compound & symmetry & case & theory & remark & result \\
\hline
hydroxylated α-cristobalite SiO2(101) (single silanols, 4.9 OH/nm²) & - & band of the O-H stretch of weakly hydrogen-bonded OH bonded to Si (the higher in wavenumber of 2 such; one mode per cell) at the reacting site before the step O-SiMe3* + Sn(NMe2)4 → O-Sn(NMe2)3* + SiMe3(NMe2) (earlier: SiMe3(NMe2) binds at O-H and loses NMe2 as HNMe2), in-plane cell area of 1.6 nm² & r²SCAN+rVV10 & not checked against measurements & infrared intensity per cell for polarization perpendicular to the surface 1.1 km/mol \\
a bilayer of SnSSe (Se-Sn-S from the bottom) on PtSe2 in AbC AbC stacking & - & sites lettered from the bottom, anions in capitals, strained to a common lattice & LDA & not checked against measurements & d_int (distance between the layers' facing atomic planes) 2.635 angstrom; electrostatic potential jump from the vacuum below to the vacuum above -127.4 mV; in-plane rigid-layer mode frequency 23.0 cm-1; interlayer breathing frequency ωLB in the rigid-layer model 29.1 cm-1 \\
α-AlF3(01-12) at its sixfold site & - & reaction Al(CH3)2* + F* + CH4(g) → Al(CH3)3* + HF(g) at a top Al atom (originally bonded to 6 F), 1.92 nm² cell & RPBE//r²SCAN+rVV10 & not checked against measurements & energy of reaction for ligand uptake 2.67 eV \\
hafnon (hafnium silicate) & - & Y on the Hf site (Y_Hf), charge 0, spin 1/2, about C1 symmetry, nucleus: Si with 4 O at 1.60 to 1.66 Å, 1.66 Å from the atom with the most spin & HSE06 & the defect's images may have set the spin's place & local spin population from Voronoi analysis -0.008 electrons; local s-channel spin population (PAW-sphere projection) -0.003 electrons; l = 1 component of the spin population in the atom's PAW sphere -0.007 electrons \\
monoclinic zirconium dioxide & P21/c, #14 & Tc on the Zr site (Tc_Zr), charge +1, spin 1, about C1 symmetry, nucleus: O with 1 Tc at 2.05 Å and 3 Zr at 2.18 to 2.31 Å, 2.05 Å from the atom with the most spin & HSE06 & - & isotropic hyperfine parameter a for ¹⁷O -1.49 MHz; anisotropic ¹⁷O hyperfine coupling constant b (A∥ = a + 2b) -3.39 MHz; CQ(¹⁷O) -4.22 MHz; η_EFG 0.22; local spin population from Voronoi analysis 0.041 electrons; l = 1 component of the spin population in the atom's PAW sphere 0.017 electrons \\
hydroxylated monoclinic HfO2(001), with 7.6 bridging OH per nm² & - & band of the O-H stretch of hydrogen-bonded OH bonded to two Hf (3 modes per cell) at the reacting site before the step O-H* + MoO2Cl2 → O-MoO2Cl* + HCl, 1.1 nm² cell & r²SCAN+rVV10 & such values missed their lab check in r2SCAN+rVV10; rough for a hydrogen-bonded group & anharmonic vibrational frequency in the Morse approximation 3212 cm-1 \\
reaction TaCp(CO)3* → TaCp(CO)2* + CO* on N-terminated ε-TaN(10-11) & - & - & optB88-vdW//rev-vdW-DF2 & the same calculation in rev-vdW-DF2 missed its lab check; the saddle has no imaginary mode on a rigid slab; an earlier saddle may be higher & activation energy from the adsorbed reactant 0.24 eV \\
bare GaN(10-10) & - & C atom (bonded to 3 H and C; C-C 1.52 Å) of intact adsorbed SiH3(NiPr2), coverage 1.01 per nm² & HSE06 ΔSCF on r²SCAN+rVV10 geometries & its lab check passed, but had no case like this; at best metastable, as a reacted form is lower & C 1s binding energy (referenced to the vacuum level of the adsorbate-free surface, calibrated to one measured line) 290.02 eV \\
ruthenium(0001) carrying a quarter monolayer of oxygen in hcp hollows, (2×2) & - & band of the Hf-N stretch of N bonded to two C, Hf and Ru (mixed with the skeletal bend at N bonded to two C, Hf and Ru; one mode per cell) at the reacting site after the step Hf(NMe2)4 → Hf(NMe2)3* + NMe2*, in-plane cell area of 1.0 nm² & r²SCAN+rVV10 & the product may have lower forms & d_avg of the bonds involved in the stretching mode 2.128 angstrom; longitudinal interatomic force constant (Cartesian IFC) of the bond 11.3 eV/Å²; share of the assigned vibration in the band 33 % \\
3C-silicon carbide & F-43m, #216 & Ni on the Si site (Ni_Si), 3C polytype, charge +1, spin 1/2, about C3v symmetry, nucleus: C with 3 Si at 1.88 Å and 1 Ni at 1.93 Å, 1.93 Å from the atom with the most spin & r²SCAN on HSE06 geometries & - & local spin population from Voronoi analysis 0.261 electrons \\
non-crystalline In-Zn oxide of metal composition In:Zn = 5:1 & - & O atom (bonded to 4 In; 2.72 Å from the defect) at an O vacancy holding two H (charge 0; as two H on metals; the missing O was bonded to 3 In; nearest metals In at 1.8 Å, In at 2.3 Å, In at 2.4 Å, In at 3.1 Å and In at 3.3 Å) & r2SCAN & not checked against measurements; a learned potential made the glass; with the core hole its sign may differ & initial-state O 1s binding energy relative to the average for oxygen in the defect-free film 0.29 eV; initial-state O 1s core-level binding energy shift relative to the same atom in the defect-free structure 0.26 eV \\
β-Si3N4(0001) surface with 6.0 NH2 and 6.0 NH groups per nm² & - & Zr atom (in a molecule with no bond to the surface; bonded to 4 N) of intact adsorbed Zr(NEtMe)4, coverage 0.67 × 10¹⁴ cm⁻² & r²SCAN ΔSCF on r²SCAN+rVV10 geometries & not checked against measurements; less sure for a transition metal in a compound & core-level Zr 3d5/2 binding-energy shift (relative to Zr bonded to 4 N in gaseous Zr(NEtMe)4) -0.54 eV; initial-state part of the Zr 3d5/2 shift (relative to Zr bonded to 4 N in gaseous Zr(NEtMe)4) 0.18 eV; final-state (screening) part of the Zr 3d5/2 shift (relative to Zr bonded to 4 N in gaseous Zr(NEtMe)4) -0.72 eV \\
interstitial H in amorphous In-Si-Zn oxide (In:Si:Zn = 3:1:2) & - & 145-atom sample no. 3 & r2SCAN & a learned potential made the glass; the activation energy is too high, to judge by measurements on In-Ga-Zn oxides & percolation barrier for migration, referenced to the deepest site, charge +1 1.21 eV \\
polar orthorhombic (Pca21) Hf0.5Zr0.5O2 with Tm on 6.25% of the cation sites and compensating vacancies on 1.56% of the O sites & - & stress-free, one quasi-random Hf15Zr15Tm2O63 cell, single domain, axis 1 the long one and 3 along the polarization as counted from fluorite & r²SCAN+rVV10 & not checked against measurements & elastic stiffness coefficient c44 (Voigt notation) 87 GPa; elastic stiffness coefficient c55 (Voigt notation) 83 GPa; elastic stiffness coefficient c66 (Voigt notation) 119 GPa \\
bond scission in AlH(CH3)2* to give AlH(CH3)* and CH3* on Al-terminated RuAl(100) with a pre-existing F adlayer of 13.0 atoms per nm² & - & in-plane cell area 1.07 nm² & r²SCAN+rVV10//rev-vdW-DF2 & this method puts whole depositions too far uphill; the surface itself rearranges; a bond is so stretched that an adsorbate may be little more than its pieces; the layer rearranges into a higher form than its reference, and a lower one may exist & ΔE_rxn (species adsorbed separately) -2.23 eV \\
gaseous GaH(OMe) & - & name: hydrido(methoxo)gallium & G0W0@ωB97X-D3(BJ)//ωB97X-D3(BJ) & not checked against measurements & binding energy of occupied level 1, counted from the highest, with levels of like energy grouped 8.2 eV; binding energy of occupied level 2, counted from the highest, with levels of like energy grouped 10.5 eV; binding energy of occupied level 3, counted from the highest, with levels of like energy grouped 10.7 eV; binding energy of occupied level 4, counted from the highest, with levels of like energy grouped 11.3 eV; binding energy of occupied level 5, counted from the highest, with levels of like energy grouped 12.5 eV; binding energy of occupied level 6, counted from the highest, with levels of like energy grouped 13.3 eV \\